* NaCoNp2O8 [Cmmm]: DFT-r2SCAN effective valence band density of states (300 K) 1e+21 cm⁻³, VB1–VB2 splitting in the spin channel of the VBM 0.05 eV, splitting between the highest spin-up and highest spin-down valence states 0.40 eV
* AgPd5Si [P4/mmm]: DFT-r2SCAN (remark: metallic, and in good metals electrons carry most of the heat) κ_e (Wiedemann–Franz, 300 K) 130 W/m-K, Pugh's ratio B/G 3.18, longitudinal sound velocity 4.74 km/s, shear-wave speed c_s 2.23 km/s, average elastic wave velocity v_m 2.51 km/s, Θ_D 301 K, theoretical minimum κ_L 0.83 W/m-K
* CoFe6Rh5 [Immm]: DFT-r2SCAN calculated band gap E_g 0.0 eV
* C18H26K2N2O4S4 [P-1]: r2SCAN+rVV10 effective valence band density of states (300 K) 8.5e+20 cm⁻³, energy separation between the two highest valence bands 0.09 eV
* Mg2Ir5B2As [P4/mbm]: DFT-r2SCAN (remark: metallic, and in good metals electrons carry most of the heat) Pugh's ratio B/G 2.35, longitudinal sound velocity 5.07 km/s, shear-wave speed c_s 2.64 km/s, average elastic wave velocity v_m 2.95 km/s, Θ_D 373 K, theoretical minimum κ_L 1.0 W/m-K
* AsBr6CsRb2 [P21/c]: r2SCAN+rVV10 magnitude of e²qQ/h at the Rb site 9.47 MHz, highest zero-field quadrupole resonance frequency of the Rb nuclei 4.91 MHz, As-site V_zz -1.58 ×10²¹ V/m², quadrupole asymmetry parameter for arsenic 0.54, magnitude of e²qQ/h at the As site 11.9 MHz, highest zero-field quadrupole resonance frequency of the As nuclei 6.21 MHz
* AgS2 [P2/c]: DFT-r2SCAN quasi-static Q_LSPR (−ε_1/ε_2) at 633 nm 0.51, solar absorptance of an opaque sample 60 %, visible light transmission (VLT) through a 10 nm film 81 %, spectral width of the hyperbolic regime 0.30 eV, average interband ε₂ between 800 and 2500 nm 23
* I4KRb2Tl [P2/m]: r2SCAN+rVV10 E_f -1.5 eV/atom
* Be2MgN2 [P-3m1]: DFT-HSE06 calculated E_g^dir 6.56 eV, calculated SOC-corrected band gap 5.39 eV
* CdSnSbAs [R3m], 121Sb Mössbauer spectrum: r2SCAN+rVV10 Sb Mössbauer isomer shift with respect to InSb -0.90 mm/s, Sb quadrupole interaction eQV_zz 6.94 mm/s, Sb-site V_zz -15.8 ×10²¹ V/m², quadrupole asymmetry parameter for antimony 0.00
* YRhGe [P-62m]: DFT-r2SCAN 4d-projected local density of states at the Fermi level per eV per yttrium atom 0.26, 4d-projected local density of states at the Fermi level per eV per rhodium atom 0.36, 4s-projected local density of states at the Fermi level per eV per germanium atom 0.016, 4p-projected local density of states at the Fermi level per eV per germanium atom 0.23
* O3TiV [P1]: r2SCAN+U effective mass of electrons 4.80 m₀
* CaZrO3 [R3c]: GW (G₀W₀@r2SCAN) calculated E_g^dir 6.83 eV, quasiparticle renormalization factor Z at the VBM 0.77, CBM quasiparticle weight Z 0.82, calculated SOC-corrected band gap 6.70 eV, calculated smallest direct gap including spin–orbit coupling (SOC) 6.79 eV
* PdZnZr2 [P4/mmm]: DFT-r2SCAN ħω_p 4.38 eV, Fermi-surface rms average of v_F 4.17 ×10⁵ m/s, product of resistivity and mean free path 11.3 ×10⁻¹⁶ Ω m², smallest principal plasma frequency 4.19 eV, largest intraband plasma frequency 4.75 eV, ρ_0λ along the best axis 9.24 ×10⁻¹⁶ Ω m²
* CuGa6 [Cmcm]: DFT-r2SCAN 3d-projected local density of states at the Fermi level per eV per copper atom 0.082, 4s-projected local density of states at the Fermi level per eV per gallium atom 0.084, 4p-projected local density of states at the Fermi level per eV per gallium atom 0.29
* AgSe5Sr2Zr [Cmc21]: r2SCAN+rVV10 E_f -1.5 eV/atom